Computed values

At the PBEsol, with HSE06's band energies level, HfAg4Te4 (I-42m, tetragonal) shows an acoustic phonons' share of the holes' resistance, to the nearest 5% of 0.00 %, a momentum relaxation time of holes of 46 fs, a hole mobility along c, where the crystal is tetragonal, trigonal or hexagonal of 87 cm²/(V s), a hole mobility from full matrix elements, along the best axis of 110 cm²/(V s), a size of the Seebeck coefficient with 10¹⁸ holes per cm³, by that model of 470 μV/K and a holes' density-of-states mass on HSE06's bands of 1.15 mₑ.
At the PBEsol, with HSE06's band energies level, AlYCO (P63mc, hexagonal) shows an acoustic phonons' share of the holes' resistance, to the nearest 5% of 20 %, a momentum relaxation time of holes of 23 fs, a hole mobility along c, where the crystal is tetragonal, trigonal or hexagonal of 13 cm²/(V s), a hole mobility from full matrix elements, along the best axis of 55 cm²/(V s), a size of the Seebeck coefficient with 10¹⁸ holes per cm³, by that model of 510 μV/K and a holes' density-of-states mass on HSE06's bands of 1.50 mₑ.
According to PBEsol, with HSE06's band energies, CaMg2Sb2 (P-3m1) has an acoustic phonons' share of the holes' resistance, to the nearest 5% of 0.00 %, a momentum relaxation time of holes of 38 fs, a hole mobility along c, where the crystal is tetragonal, trigonal or hexagonal of 340 cm²/(V s), a hole mobility from full matrix elements, along the best axis of 340 cm²/(V s), a size of the Seebeck coefficient with 10¹⁸ holes per cm³, by that model of 330 μV/K and a holes' density-of-states mass on HSE06's bands of 0.32 mₑ.
At the PBEsol, with HSE06's band energies level, zinc-blende CdSe (F-43m) shows an acoustic phonons' share of the holes' resistance, to the nearest 5% of 10 %, a momentum relaxation time of holes of 26 fs, a hole mobility from full matrix elements, along the best axis of 64 cm²/(V s), a size of the Seebeck coefficient with 10¹⁸ holes per cm³, by that model of 480 μV/K, a holes' density-of-states mass on HSE06's bands of 1.05 mₑ and a weighted hole mobility of 69 cm²/(V s).
According to PBEsol, with HSE06's band energies, SnGa2MgN4 (I-42m, tetragonal) has an acoustic phonons' share of the holes' resistance, to the nearest 5% of 35 %, a momentum relaxation time of holes of 41 fs, a hole mobility along c, where the crystal is tetragonal, trigonal or hexagonal of 57 cm²/(V s), a hole mobility from full matrix elements, along the best axis of 57 cm²/(V s), a size of the Seebeck coefficient with 10¹⁸ holes per cm³, by that model of 580 μV/K and a holes' density-of-states mass on HSE06's bands of 2.30 mₑ.
According to PBEsol, with HSE06's band energies, SnCd2Se4 (I-4, tetragonal) has an acoustic phonons' share of the holes' resistance, to the nearest 5% of 5 %, a momentum relaxation time of holes of 27 fs, a hole mobility along c, where the crystal is tetragonal, trigonal or hexagonal of 49 cm²/(V s), a hole mobility from full matrix elements, along the best axis of 76 cm²/(V s), a size of the Seebeck coefficient with 10¹⁸ holes per cm³, by that model of 420 μV/K and a holes' density-of-states mass on HSE06's bands of 0.56 mₑ.